Compound & System & Functional & Remark & H − H(separated reactants) at 298 K [kJ/mol] \\
\hline
reactant complex of the gas-phase abstraction Ru(Me-amd)2(CO)2 + H → Ru(CH3NC(CH3)NCH2)(Me-amd)(CO)2 + H2 & doublet; Me-amd: N,N'-dimethylacetamidinate & PW6B95-D3(BJ)//ωB97X-D3(BJ) & not checked against measurements & -1.6 \\
intermediate formed when RhCl(PF3)2 undergoes gas-phase ligand exchange with BH3 to yield RhH(PF3)2 and BH2Cl & singlet, both breaking and forming bonds present & PW6B95-D3(BJ)//ωB97X-D3(BJ) & not checked against measurements & -175.7 \\